When V_Si in Be2GeSiN4 [I-4] is calculated with the study of a defect (r2SCAN, against HSE06's band edges, with one trapped carrier's self-interaction removed), the formation energy of the defect with the Fermi level at mid-gap, under growth conditions that favour it is 7.23 eV.
We ran r2SCAN+rVV10 on cesium metaphosphate [P21/c] and found that its V/N is 18 A^3/atom.
We ran r2SCAN+rVV10 on Rb2ZnGeTe4 [I-42m] and found that its magnetization M is 0.0 μB per atom.
When Zr15O29(TeO3) [P1] is calculated with PBE0, the calculated bandgap energy is 5.2 eV.
When HfIrGe [Pnma] is calculated with PBEsol, the shear modulus of elasticity is 97 GPa and the E-modulus is 252 GPa.
When Ba2ZnAs2 [Ibam] is calculated with r2SCAN+rVV10, the bulk modulus is 43 GPa.
When Mg7Sc16VO32 [P-43m] is calculated with r2SCAN0 (remark: the magnetic order is undecided), the magnetization M is 0.1 μB per atom.
When the (311) surface of C15 ZrMo2 [Fd-3m] is calculated with r²SCAN, the work function Φ is 3.9 eV.
We ran HSE06, as a correction to r2SCAN+rVV10 on a (0 0 1) slab of scheelite-type strontium molybdate and found that its IP (HSE06) is 8.23 eV and its depth of the HSE06 conduction band minimum below the vacuum level is 3.00 eV.
When WGa31Sb24As8 [Cm] is calculated with r2SCAN+rVV10, the volumetric mass density is 5.66 g/cm³, the decomposition energy ΔE_d (compound minus competing phases) is 69 meV/atom and the crystal binding energy relative to isolated atoms is 3.22 eV per atom.
When Ba12Sm4Co5Al3O30 [P1] is calculated with r²SCAN, the V/N is 15 A^3/atom.
We ran r²SCAN on the (201) surface of V6SiSb [Pm-3] and found that its surface energy per unit area is 2.3 J m-2.
We ran r²SCAN on the (101) surface of HfMoSi [Pnma] and found that its surface energy per unit area is 2.5 J m-2.
When Ba3V2S8 [R-3m] is calculated with r2SCAN+rVV10, the E_form is -1.7 eV per atom.
When Cs2PbO2 [P-1] is calculated with r2SCAN+rVV10, the volumetric mass density is 6.07 g/cm³, the decomposition energy ΔE_d (compound minus competing phases) is -15 meV/atom and the crystal binding energy relative to isolated atoms is 3.50 eV per atom.
We ran r²SCAN on the (001) surface of Ta18HgGe11 [C2] and found that its surface energy per unit area is 1.7 J m-2.